Q: What does r2SCAN+rVV10 with HSE06 band edges give for the hexagonal ZnO(10-10)/hexagonal GaS(0001) interface?
A: The valence-band edge of ZnO above that of GaS is -0.702 eV and the conduction-band edge of ZnO above that of GaS is -0.457 eV.

Q: What does r2SCAN meta-GGA give for Nb2WB2 (niobium tungsten boride) in P4/mbm (partner: Cu(001), face: (0 0 1))?
A: The r²SCAN adhesion energy per unit area on copper (001) is 3.72 J/m².

Q: What does r2SCAN+rVV10 with HSE06 band edges give for hexagonal AuSn(10-10) on a cubic NaBr(100) substrate, lattice match 2 (remark: this method failed a lab check: a barrier's change between two metals on one substrate)?
A: The barrier height ΦBn is 2.14 eV and the barrier height ΦBp is 3.20 eV.

Q: What does r2SCAN+rVV10 give for Cr(110) bonded to C-terminated WC(0001)?
A: The W_sep is 7.33 J/m², the W_adh (upper limit 2 × metal surface energy) is 6.27 J/m², the angle of contact is 0 ° and the interlayer distance at the interface is 1.29 Å.

Q: What does r2SCAN+rVV10 give for monoclinic HfO2(11-1) on a tetragonal Ca4Sb2O(001) substrate?
A: The W_sep is 0.737 J/m², the shortest film–substrate distance is 2.29 Å and the interface dipole Δ is -0.340 eV.

Task: estimate the r2SCAN meta-GGA result for the (101) surface of V3P in I-4.
Answer: E_surf 2.62 J/m²

Q: What does r2SCAN+rVV10 with HSE06 band edges give for Fddd TiGe2(010) on Fm-3m SrO(100) (remark: this method failed a lab check: a barrier's change between two metals on one substrate)?
A: The barrier height ΦBn is 2.57 eV and the barrier height ΦBp is 2.21 eV.

Task: estimate the r2SCAN with HSE06 band edges result for the interface between TaSi2 and ZnSe(001) (remark: this method failed a lab check: a barrier's change between two contacts on one III–V crystal; this method failed a lab check: a barrier's change between two nitrides or other such compounds on Si or Ge).
Answer: barrier height ΦBn 1.11 eV and barrier height ΦBp 1.18 eV